Crystal; Space group; Theory; Result
LiAgZrSe3; P21/m; r²SCAN; "hole effective mass along [010] 0.29 m_0; effective hole mass 17° away from the [101] direction 1.5 m_0; effective hole mass 9° away from the [10−1] direction 8.0 m_0"
C15H12ClNO5; #2; r²SCAN+rVV10; "effective hole mass 6° away from the [11−1] direction 6.6 m_0; hole effective mass mh* at 24° from [100] 9.1 m_0"
KNa2BiBr6; R3; r²SCAN+rVV10; "mh* (ab plane) 5.6 m_0; mh* along c 5.6 m_0"
C5H13N3O5; #4; r²SCAN+rVV10; "effective hole mass parallel to a 29 m_0; hole effective mass along [010] 38 m_0"